r²SCAN + spin-orbit coupling predicts that conduction electrons in Pb2HF10P [P-1] has a Seebeck coefficient at 900 K (doping 1e+18 per cm³) of -811 μV/K, a Seebeck coefficient at 900 K (doping 1e+19 per cm³) of -612 μV/K, a Seebeck coefficient at 900 K (doping 1e+20 per cm³) of -414 μV/K and a Seebeck coefficient at 900 K (doping 1e+21 per cm³) of -214 μV/K.